Simulation summary

O1-CoO$_2$, isolated sheet, 3-layer-thick film; DFT (LDA); density of electronic states g(E) within roughly 0.2 eV on either side of the Fermi level: 0.859 states/eV per atom; near-E$_F$ spin polarization: -49.43 %; max. atomic spin moment m$_s$: 0.606 Bohr magnetons
Mo4SeS3Te4, neutral Mo vacancy (next to 3 S and 3 Te) in a sheet, 36-atom cell; DFT (LDA) (remark: doubtful); work function: 5.65 eV
WMoSe$_2$STe, isolated sheet; DFT-r2SCAN (remark: doubtful); electron affinity: 4.16 eV
Al3InP2AsSb (Pmm2); DFT-PBEsol; formation enthalpy: -0.32 eV atom⁻¹
AuCuSn$_2$ (P$\bar{3}$m1), (10$\bar{1}$0) slab, 3.7 Å thick layer; DFT-PBEsol (remark: doubtful); density of electronic states g(E) within roughly 0.2 eV on either side of the Fermi level: 0.534 states/eV per atom
HfZrSi$_2$O$_8$ (I$\bar{4}$), substitutional Ga impurity at the Si site (Ga$_{\mathrm{Si}}$) (site 1 of 2), substitution level 1/4; DFT-PBEsol; total spin magnetic moment of the cell: 0.985 Bohr magnetons; max. atomic spin moment m$_s$: 0.110 Bohr magnetons
Li2VAlO4 (Pmmn), neutral V-on-Li antisite, 32-atom cell; PBE0 (remark: doubtful: the result may have an error that comes from the set-up or the analysis); calculated largest E$_g$ near the Fermi energy: 1.786 eV
rutile GeO$_2$ (P4$_2$/mnm), (101) slab, 9.7 Å thick layer; DFT (LDA) (remark: doubtful: it includes the strain energy of another functional's geometry); surface energy γ: 1.91 J/m²
CoPdPtNi (Pm); PET-OMat-S (machine-learned potential); average volume per atom: 13.3 Å3/atom
TiCoSi (P31m), neutral Ti vacancy, 27-atom cell; DFT-PBE; average outward relaxation of the first-neighbor shell around the defect: -0.035 Å; largest displacement of a host atom: 0.392 Å
HfZrTa$_2$Se$_8$, isolated sheet; DFT (LDA) (remark: doubtful); density of electronic states g(E) within roughly 0.4 eV on either side of the Fermi level: 0.414 states/eV per atom
Cr$_5$NbC$_6$ (Pmmm); DFT-PBEsol; density of electronic states g(E) within roughly 0.4 eV on either side of the Fermi level: 0.829 states/eV per atom; near-E$_F$ spin polarization: 29.08 %; max. atomic spin moment m$_s$: 1.166 Bohr magnetons